Computed values

rutile SnO2, biaxial ε_∥ = -1%, (100) plane
functional: TM
energy relative to the unstrained cell: 2.055 meV/atom
mean in-plane stress, positive in tension: -2.409 GPa

Pb3SnSe4 (space group P4/mmm, No. 123)
functional: r2SCAN+SOC
formation energy: -0.53 eV/atom

LaTi2SnC (space group P4/mmm)
functional: SCAN+rVV10
volume: 19.9 Å³/atom

RbC (space group Immm, No. 71)
functional: DFT (PBEsol)
volume: 29.3 Å³/atom

CaZnBr2 (space group R-3m, No. 166)
functional: PET-OMAD-S (machine-learned potential)
formation energy: -1.28 eV/atom

WAlO4 (space group Cmmm, No. 65), biaxial ε_∥ = +1.2%, (010) plane
functional: DFT (PBEsol)
density of states within about 0.2 eV of the Fermi level: 0.225 states/eV per atom
energy relative to the unstrained cell: 5.257 meV/atom
mean in-plane stress, positive in tension: 6.889 GPa

Sc2RuPt (space group P4/mmm, No. 123)
functional: PET-OMAD-S (machine-learned potential)
lowest optical phonon at the zone centre (negative if imaginary): 121.0 cm⁻¹

BaMgBiH (space group P3m1)
functional: HSE06 hybrid DFT
formation energy: -0.76 eV/atom

Ta2Ti4CN2 (space group C2, No. 5)
functional: HSE12s
density of states within about 0.2 eV of the Fermi level: 0.514 states/eV per atom

SbTeSe (space group C2/m, No. 12)
functional: DFT (PBEsol)
formation energy: -0.12 eV/atom

NiAl4Ga (space group P4/mmm, No. 123), lattice parameters set to NiAl4Si values
functional: HSE06 hybrid DFT
density of states within about 0.2 eV of the Fermi level: 0.227 states/eV per atom

Ti3MoSi2 (space group Fmm2, No. 42), +2% axial strain along [010] at fixed cross-section
functional: DFT (PBEsol)
remark: without LO-TO splitting
highest zone-center phonon frequency: 459 cm-1

ordered ZnSe0.75Te0.25 (space group Cm, No. 8)
functional: Stillinger-Weber (force field)
volume: 24.3 Å³/atom

La3RuZn2 (space group P4/mmm, No. 123), biaxial ε_∥ = -1.6%, (001) plane
functional: DFT (PBEsol)
remark: without LO-TO splitting
highest zone-center phonon frequency: 135 cm-1

Ca2Pt3Sb (space group R-3m, No. 166)
functional: HSE06 hybrid DFT
density of states within about 0.2 eV of the Fermi level: 0.379 states/eV per atom

InGaAlBSb4 (space group Pm, No. 6)
functional: HSE06 hybrid DFT
remark: doubtful: it includes the strain energy of another functional's geometry
energy of mixing from InGaAl2Sb4 and InGaB2Sb4 in the Amm2 structure: 39.18 meV/atom

LaPt4Zn (space group F-43m, No. 216)
functional: DFT (PBEsol)
lowest optical phonon at the zone centre (negative if imaginary): 30.82 cm⁻¹
electron-phonon coupling constant λ: 0.634
electrons' mean free path at 300 K: 4.329 nm

NbMo4Si (space group Amm2, No. 38), -1% uniaxial strain parallel to [001]
functional: BEEF-vdW
volume: 15.6 Å³/atom

CaLaZn (space group Cm, No. 8)
functional: HSE06 hybrid DFT
calculated band gap: 0.00 eV

ordered Mg0.5Zn0.5In2O4 (space group R3m, No. 160)
functional: DFT (PBEsol)
volume: 12.6 Å³/atom

Ti2TaS5Se (space group P3m1, No. 156)
functional: HSE06+D3(BJ)
calculated band gap: 0.00 eV

Sr2Fe2OS2Cl2 (space group I4/mmm, No. 139), +1% uniaxial strain parallel to [001]
functional: DFT (PBEsol)
volume: 18.6 Å³/atom

Ta3Ti3Ge2Si (space group P-62m)
functional: DFT (PBEsol)
volume: 15.8 Å³/atom

SrAu2In (space group R-3m, No. 166)
functional: r2SCAN meta-GGA
formation energy: -0.64 eV/atom

Rb2NaRhF6 (space group Fm-3m, No. 225), lattice parameters set to K2NaRhF6 values
functional: DFT-LDA
calculated band gap: 2.04 eV

WRuSiGe3 (space group Cm, No. 8)
functional: r2SCAN meta-GGA
mean distance from the Ru site to its 10 nearest neighbours: 2.662 Å

Ti3As4 (space group Pnma, No. 62)
functional: DFT (PBEsol)
remark: without LO-TO splitting
highest zone-center phonon frequency: 304 cm-1

VNb2CN2 (space group Amm2, No. 38), lattice parameters set to TaNb2CN2 values
functional: HSE12s+SOC
density of states within about 0.2 eV of the Fermi level: 0.370 states/eV per atom

Sr2Ge (space group Fm-3m, No. 225), -0.5% uniaxial strain parallel to [111]
functional: AM05
energy relative to the unstrained cell: 0.094 meV/atom
uniaxial stress, positive in tension: -0.161 GPa

GeTiO4 (space group Cmmm, No. 65)
functional: PET-OMAD-S (machine-learned potential)
remark: without LO-TO splitting
highest zone-center phonon frequency: 788 cm-1

KLiMg3O4 (space group Cm, No. 8)
functional: HSE06 hybrid DFT
mean distance from the K site to its 2 nearest neighbours: 2.802 Å

Ta2O5 (space group Cmmm, No. 65), under +1.2% shear between [100] and [010]
functional: r2SCAN meta-GGA
remark: without LO-TO splitting
highest zone-center phonon frequency: 860 cm-1